Computed values

formula	space group	functional	result
MnICl	P2_1/c, monoclinic	r2SCAN+U+rVV10	minimum Mn–Cl interatomic distance 2.56 Å; minimum Mn–I interatomic distance 2.88 Å
ordered ScMg0.8Zn0.2	P4/mmm, tetragonal	r2SCAN meta-GGA	minimum Sc–Zn interatomic distance 2.93 Å; minimum Sc–Mg interatomic distance 3.10 Å
NpSr2CsO5	Immm, orthorhombic	r2SCAN+U	minimum Np–O interatomic distance 2.12 Å; minimum Sr–O interatomic distance 2.44 Å; minimum Cs–O interatomic distance 3.23 Å
YPuI6	C2	r2SCAN+rVV10	minimum Y–I interatomic distance 3.02 Å; minimum Pu–I interatomic distance 3.09 Å